With r²SCAN, we obtain for Y3Cu2 (space group Cmmm) a theoretical electronic band gap of 0.0 eV.
With HSE06, we obtain for YbZnN (space group P4/nmm) a maximum absolute site-projected moment within Yb spheres of 0.98 μ_B.
Calculations on LiZnPO4 (space group Pna21) with r²SCAN yield a V_zz at the Li nucleus of 0.062 ×10²¹ V/m², an EFG asymmetry (Li) of 0.87, an absolute value of the nuclear quadrupole coupling constant of lithium of 0.060 MHz, a highest zero-field quadrupole resonance frequency of the Li nuclei of 0.034 MHz, a V_zz at the Zn nucleus of 2.06 ×10²¹ V/m² and an EFG asymmetry (Zn) of 0.79.
With r²SCAN, we obtain for K5IrO6 (space group C2/m) an electron effective mass m_n* (density of states) of 16 m_e, a conduction-band effective DOS at 300 K of 1.5e+21 cm⁻³, an energy offset of the next same-spin conduction band of 0.35 eV, a m_h* of 22 m_e, a hole DOS mass m_dh of 23 m_e and an effective density of states at the valence band edge at 300 K of 2.7e+21 cm⁻³.
With r²SCAN, we obtain for double perovskite Ba2ScOsO6 a d_NN(Os–O) of 1.97 angstrom, a d_NN(Sc–O) of 2.11 angstrom and a d_NN(Ba–O) of 2.88 angstrom.
With r2SCAN+rVV10, we obtain for KPuSn2Cl8 (space group P-1) an electron effective mass m_n* (density of states) of 8.4 m_e, a conduction-band effective DOS at 300 K of 6.1e+20 cm⁻³, an energy offset of the next same-spin conduction band of 0.01 eV, an opposite-spin CB edge relative to the overall CB minimum of 1.53 eV, a hole DOS mass m_dh of 20 m_e and an effective density of states at the valence band edge at 300 K of 2.3e+21 cm⁻³.
Calculations on Rh7Pt4Ga (space group P-1) with r²SCAN yield a rhodium 4d occupation number per atom of 8.2, a Rh 4d-band center vs. E_F (occupied states) of -2.89 eV, a platinum 5d occupation number per atom of 8.9, a Pt 5d-band center vs. E_F (occupied states) of -3.79 eV, a gallium 4s occupation number per atom of 1.1 and a Ga 4s-band center vs. E_F (occupied states) of -7.70 eV.
With r2SCAN+rVV10, we obtain for C3H5N9O3 (space group P21) a B/G of 1.87, a v_l of 4.39 km s⁻¹, a transverse speed of sound of 2.46 km s⁻¹, an average sound speed v_avg of 2.73 km s⁻¹, a Debye temperature (Θ_D) of 384 K and a κ_L,min of 1.2 W m-1 K-1.
Calculations on NaUVO6 (space group P21/c) with r²SCAN yield a single-crystal elastic constant C11 of 43.8 GPa, a single-crystal elastic constant C12 of 23.2 GPa, a single-crystal elastic constant C13 of 14.2 GPa, a single-crystal elastic constant C22 of 141 GPa, a single-crystal elastic constant C23 of 57.9 GPa and a single-crystal elastic constant C33 of 131 GPa.
Calculations on Tl4SnTe3 (space group I4/mcm) with r2SCAN+rVV10 yield an energy above the convex hull of 5 meV atom⁻¹, a cohesive energy per atom of 2.88 eV/atom, a ρ_calc of 8.63 g/cm³ and a ΔE_f with SOC of -0.281 eV/atom. When Tl4SnTe3 (I4/mcm) is measured, the density is 8.65 g/cm³ (tetragonal, calculated from lattice parameters, X-ray density).
Calculations on Y2BrCl2 (space group C2/m) with r2SCAN + spin-orbit coupling yield a magnitude of the valence-band spin splitting of 0.00 meV, a linear-in-k valence-band spin-splitting parameter of 0.00 eV Å, a conduction-band spin splitting of 0.00 meV and a conduction band spin splitting parameter α_c of 0.00 eV Å.
Calculations on Sc2Pt3In2 (space group C2/m) with r²SCAN yield a scandium 3d density of states at the Fermi energy per eV per scandium atom of 0.58, a platinum 5d density of states at the Fermi energy per eV per platinum atom of 0.24, an indium 5s density of states at the Fermi energy per eV per indium atom of 0.068 and an indium 5p density of states at the Fermi energy per eV per indium atom of 0.40.